Simulation summary

Crystal & System & Functional & Remark & Result \\
\hline
H-terminated Ge(100)-(2×1), one H per dimer atom, after substituting F for 0.8 H per nm² & surface unit cell of 1.28 nm² & r2SCAN+rVV10 & - & pre-modification mean Bader charge of surface Ge that becomes bonded to 1 added F 0.31 e; mean Bader charge of surface Ge bonded to 1 added F, after modification 0.66 e; mean Ge–Ge back-bond length before modification, for back bonds that stay intact, surface Ge bonded to 1 of the added F 2.464 Å; mean d(Ge–Ge) of intact back bonds, post-modification, surface Ge with 1 added F 2.468 Å \\
hydroxylated h-La2O3(0001) (rearranged, surface OH) after OH → Br substitution at 7.5 nm⁻² & surface unit cell of 1.20 nm² & r2SCAN+rVV10 & a rebuilt layer, which a real surface needn't reach & pre-modification mean Bader charge of surface La that becomes bonded to 1 added Br 2.11 e; mean Bader charge of surface La bonded to 1 added Br, after modification 2.09 e; mean La–O back-bond length before modification, for back bonds that stay intact, surface La bonded to 1 of the added Br 2.466 Å; mean d(La–O) of intact back bonds, post-modification, surface La with 1 added Br 2.426 Å \\
(1-102) surface of α-Al2O3 with 6.6 HBr per nm² adsorbed on the clean surface & surface unit cell of 1.22 nm² & r2SCAN+rVV10 & a rebuilt layer, which a real surface needn't reach & initial mean Bader charge on lifted surface Al with 2 bonds to added Br 2.58 e; Bader charge after modification (mean), lifted surface Al bonded to 2 added Br 2.49 e; avg. Al–O backbond length, pre-modification (only bonds left intact, raised surface Al with 2 added Br attached) 1.800 Å; mean interatomic distance r(Al–O) in the modified structure for intact back bonds of outward-displaced surface Al coordinated by 2 added Br 1.789 Å \\